First-principles data

MgO in Fm-3m, vanadium (V, which isn't a vacancy) on Mg's site, charge +2, spin 1/2, about D4h symmetry, nucleus: O with 1 V at 1.99 Å and 5 Mg at 2.13 to 2.27 Å, 1.99 Å from the atom with the most spin, mean of 4 alike by HSE06 => principal component of A(¹⁷O) with the smallest absolute value 5.15 MHz, ¹⁷O principal hyperfine coupling constant (middle by magnitude) 5.78 MHz, ¹⁷O HFC principal value A_ii (greatest in magnitude) -10.2 MHz, core-polarization contribution to the ¹⁷O isotropic hyperfine coupling constant 1.89 MHz
alpha-quartz SiO2, Sn–Al complex (Sn_Si–Al_Si), charge 0, spin 1/2, about C1 symmetry, nucleus: O with 1 Si at 1.61 Å and 1 Al at 1.71 Å, 2.52 Å from the atom with the most spin by HSE06 (remark: HSE06, which gave the structure, may spread the hole too far) => principal component of A(¹⁷O) with the smallest absolute value 5.52 MHz, ¹⁷O principal hyperfine coupling constant (middle by magnitude) 6.04 MHz, ¹⁷O HFC principal value A_ii (greatest in magnitude) -84.6 MHz, core-polarization contribution to the ¹⁷O isotropic hyperfine coupling constant 25.0 MHz
monoclinic HfO2 in P21/c, In on Hf's site next to interstitial Li, charge +1, spin 1/2, about C1 symmetry, nucleus: O with 2 Hf at 2.06 to 2.13 Å, 1 Li at 2.13 Å and 1 In at 2.15 Å, 4.95 Å from the atom with the most spin by HSE06 => principal component of A(¹⁷O) with the smallest absolute value -0.23 MHz, ¹⁷O principal hyperfine coupling constant (middle by magnitude) -0.28 MHz, ¹⁷O HFC principal value A_ii (greatest in magnitude) -12.9 MHz, core-polarization contribution to the ¹⁷O isotropic hyperfine coupling constant 3.48 MHz
argutite (GeO2), Cu replacing Ge (Cu_Ge), charge +1, spin 2, about C2v symmetry, nucleus: O with 3 Ge at 1.86 to 1.93 Å, 4.45 Å from the atom with the most spin, mean of 4 alike by HSE06 => principal component of A(¹⁷O) with the smallest absolute value 0.56 MHz, ¹⁷O principal hyperfine coupling constant (middle by magnitude) 0.62 MHz, ¹⁷O HFC principal value A_ii (greatest in magnitude) -3.56 MHz, core-polarization contribution to the ¹⁷O isotropic hyperfine coupling constant 1.02 MHz
rutile TiO2, Mn replacing Ti (Mn_Ti), charge -1, spin 2, about D2h symmetry, nucleus: O with 2 Ti at 1.89 to 1.98 Å and 1 Mn at 1.95 Å, 1.95 Å from the atom with the most spin, mean of 4 alike by HSE06 => principal component of A(¹⁷O) with the smallest absolute value -1.86 MHz, ¹⁷O principal hyperfine coupling constant (middle by magnitude) 2.40 MHz, ¹⁷O HFC principal value A_ii (greatest in magnitude) -2.54 MHz, core-polarization contribution to the ¹⁷O isotropic hyperfine coupling constant -0.46 MHz
HfZrO4 in Pc, vacancy–Mg complex (V_O–Mg_Hf), polar orthorhombic phase, Hf and Zr in alternate (001) planes, charge +1, spin 1/2, on the O site with 2 Hf and 1 Zr at a mean 2.11 Å, about C1 symmetry, nucleus: O with 2 Hf at 2.15 to 2.22 Å and 2 Zr at 2.20 to 2.22 Å, 2.73 Å from the atom with the most spin by HSE06 (remark: this charge is never the stable one) => principal component of A(¹⁷O) with the smallest absolute value 0.83 MHz, ¹⁷O principal hyperfine coupling constant (middle by magnitude) 0.84 MHz, ¹⁷O HFC principal value A_ii (greatest in magnitude) -10.7 MHz, core-polarization contribution to the ¹⁷O isotropic hyperfine coupling constant 2.90 MHz
monoclinic ZrO2 in P21/c, C on O's site next to Ga on Zr's site, charge 0, spin 1/2, on the O site with 3 Zr at a mean 2.09 Å, about C1 symmetry, nucleus: O with 3 Zr at 2.03 to 2.18 Å, 2.98 Å from the atom with the most spin by HSE06 (remark: this charge is never the stable one) => principal component of A(¹⁷O) with the smallest absolute value -4.26 MHz, ¹⁷O principal hyperfine coupling constant (middle by magnitude) -4.48 MHz, ¹⁷O HFC principal value A_ii (greatest in magnitude) -11.7 MHz, core-polarization contribution to the ¹⁷O isotropic hyperfine coupling constant 1.81 MHz